Calculations on BeCaPH (P3m1) with PBEsol yield a lowest zone-center optical phonon frequency (negative if imaginary) of 229.3 cm-1, a direction-averaged optical dielectric constant of 9.163 and a long-wavelength index of refraction (isotropic average) of 3.027.

Calculations on Al3Ga2PAs4 (Imm2) with PBEsol yield a lowest zone-center optical phonon frequency (negative if imaginary) of 65.32 cm-1.

With PBEsol, we obtain for BSi2As (I-42d) (+1.5% biaxial strain in the (001) plane) a lowest zone-center optical phonon frequency (negative if imaginary) of 143.6 cm-1.

Calculations on RuMgO4 (Pnc2) with MACE-MPA-0 (machine-learned potential) yield a lowest zone-center optical phonon frequency (negative if imaginary) of 114.5 cm-1.

Calculations on Al5MoSc2 (I4mm) with PET-OMat-S (machine-learned potential) yield a lowest zone-center optical phonon frequency (negative if imaginary) of 66.64 cm-1.

Calculations on SnZn2AuCa (I4mm) (on the lattice of CaAuZn2Ge) with MACE-MPA-0 (machine-learned potential) yield a lowest zone-center optical phonon frequency (negative if imaginary) of 42.09 cm-1.

With r2SCAN, we obtain for Ir7NiTa4 (C2/m) (-1% biaxial strain in the (001) plane) a lowest zone-center optical phonon frequency (negative if imaginary) of 58.77 cm-1.

Calculations on ZrGeO4 (Cmmm) with r2SCAN yield a lowest zone-center optical phonon frequency (negative if imaginary) of 131.6 cm-1.

With r2SCAN, we obtain for In3GaAs3Sb (Pm) a lowest zone-center optical phonon frequency (negative if imaginary) of 36.13 cm-1.

Calculations on RuCoCaGe2 (I-4m2) with PET-OMat-S (machine-learned potential) yield a lowest zone-center optical phonon frequency (negative if imaginary) of 131.2 cm-1.

Calculations on AlBN2 (Pm) (+1% uniaxial strain along [100]) with r²SCAN+rVV10 yield a lowest zone-center optical phonon frequency (negative if imaginary) of 285.0 cm-1.

Calculations on CoMoN2 (P63/mmc) with optPBE-vdW yield a lowest zone-center optical phonon frequency (negative if imaginary) of 64.67 cm-1.